Simulation summary

DFT (r2SCAN) gives CuFrO$_2$ in No. 63 a density-of-states mass of conduction electrons of 7.8 m_e, a CB effective density of states at 300 K of 5.5e+20 cm^-3, a spacing of the two lowest CBs of 0.00 eV, a m$_h$* of 2.8 m_e, a m$_{dh}$* of 5.7 m_e and a valence band effective density of states N$_v$ at 300 K of 3.4e+20 cm^-3.
DFT (r2SCAN) predicts that YTi4Ru5 in P4/mmm has a number of 4d electrons per yttrium atom in filled states of 2.2, a DOS-weighted average of E − E$_F$ over occupied Y 4d states of -2.26 eV, a number of 3d electrons per titanium atom in filled states of 2.7, a DOS-weighted average of E − E$_F$ over occupied Ti 3d states of -2.51 eV, a number of 4d electrons per ruthenium atom in filled states of 7.4 and a DOS-weighted average of E − E$_F$ over occupied Ru 4d states of -2.61 eV.
DFT (r2SCAN) predicts that Al$_2$Ba in No. 227 has a number of 5p electrons per barium atom in filled states of 5.9, a DOS-weighted average of E − E$_F$ over occupied Ba 5p states of -13.57 eV, a number of 3p electrons per aluminum atom in filled states of 2.5 and a DOS-weighted average of E − E$_F$ over occupied Al 3p states of -2.28 eV.
r2SCAN+rVV10 gives C$_{15}$H$_{13}$NO$_5$S in No. 2 a m* of holes at 4° from the a-axis of 2.2 m_e and an effective mass of holes at 4° to the ac-plane normal of 26 m_e.
DFT (r2SCAN) gives NiHf$_2$As$_2$ in No. 194 an ε$_2$^inter(0.5 eV) of 54, an ε$_2$^inter(0.75 eV) of 48, an ε$_2$^inter(1 eV) of 36, an ε$_2$^inter(1.25 eV) of 30, an ε$_2$^inter(1.5 eV) of 26 and an ε$_2$^inter(2 eV) of 25.
r2SCAN+rVV10 predicts that CaRbBrCl$_2$ in No. 123 has a volume of 32.1 Å³/atom.
r2SCAN+rVV10 gives C$_4$H$_{12}$F$_3$FeN$_2$O$_4$S in No. 2 a bulk elastic modulus of 30 GPa.
DFT (r2SCAN) predicts that BaInO3 in Pm-3m (remark: metallic, and in good metals electrons carry most of the heat) has a B/G of 2.56, a longitudinal elastic wave velocity (v$_l$) of 5.22 km s⁻¹, a transverse speed of sound of 2.64 km s⁻¹, a Debye sound velocity v$_D$ of 2.96 km s⁻¹, a θ$_D$ of 357 K and a minimum lattice thermal conductivity of 0.95 W/m-K.